harmonic transition-state theory on optB88-vdW//rev-vdW-DF2 run on bond-breaking step CH3OH* → CH3O* + hydrogen adatom on rhodium (111) with a preadsorbed CO density of 6.0 nm⁻², cell cross-section 1.01 nm^2 (remark: the same calculation in rev-vdW-DF2 missed its lab check on clean surfaces' barriers) finished: log10(kf/s⁻¹) at 200 °C = 2.7, log10(kf/s⁻¹) at 300 °C = 4.6, log10(kf/s⁻¹) at 400 °C = 6.0, log10(k_rev/s⁻¹) at 300 °C, per site at unit coverages = 4.3
harmonic transition-state theory on optB88-vdW//rev-vdW-DF2 run on the reaction RuO(chd)* → RuO* + chd* on Ru(10-15), chd: 1,3-cyclohexadiene (remark: the same calculation in rev-vdW-DF2 missed its lab check on barriers) finished: log10(kf/s⁻¹) at 200 °C = 8.3, log10(kf/s⁻¹) at 300 °C = 9.1, log10(kf/s⁻¹) at 400 °C = 9.7, log10(k_rev/s⁻¹) at 300 °C, per site at unit coverages = 4.3
harmonic transition-state theory on optB88-vdW//rev-vdW-DF2 run on cleavage of HCl* to Cl* + H* on Ir(111) with a preadsorbed O adlayer of areal density 5.8 nm⁻², cell cross-section 1.03 nm^2 (remark: the same calculation in rev-vdW-DF2 missed its lab check on clean surfaces' barriers; an adsorbed state may be short-lived) finished: log10(kf/s⁻¹) at 200 °C = 11.0, log10(kf/s⁻¹) at 300 °C = 11.3, log10(kf/s⁻¹) at 400 °C = 11.5
harmonic transition-state theory on rev-vdW-DF2 run on surface reaction cyclo[CH(O)CHCHCHCHCH](ads) → cyclo[CCH(O)CHCHCHCH](ads) + H(ads) on Mo(111) (remark: this method missed its lab check on barriers) finished: log10(kf/s⁻¹) at 200 °C = 7.2, log10(kf/s⁻¹) at 300 °C = 8.3, log10(kf/s⁻¹) at 400 °C = 9.0, log10(k_rev/s⁻¹) at 300 °C, per site at unit coverages = 5.0